formula & space group & functional & remark & result \\
\hline
Σ3 (111)[1-10] symmetric tilt grain boundary in bcc Nb & - & r²SCAN & a lower structure of the clean boundary exists & shortest Nb-Nb distance 2.49 Å \\
Zn7Nb6 & R-3m & rev-vdW-DF2 & - & shortest Nb-Nb distance 2.434 Å; shortest Nb-Zn distance 2.830 Å; shortest Zn-Zn distance 2.488 Å \\